Simulation summary

MoOF3 + SiCl3F abstraction channel of the gas-phase MoOF4 + SiCl3 reaction by transition-state theory with Eckart tunneling on r2SCAN-D4//ωB97X-D3(BJ) (remark: not checked against measurements; part of the path wasn't followed, so the barrier may be higher; overstated, as the saddle lies below the reactants) → log10 of the rate constant in cm³ molecule⁻¹ s⁻¹ (100 °C, high-pressure limit) -12.0, log10 of the rate constant in cm³ molecule⁻¹ s⁻¹ (200 °C, high-pressure limit) -12.6, log10 of the rate constant in cm³ molecule⁻¹ s⁻¹ (300 °C, high-pressure limit) -13.0, log10 of the rate constant in cm³ molecule⁻¹ s⁻¹ (400 °C, high-pressure limit) -13.2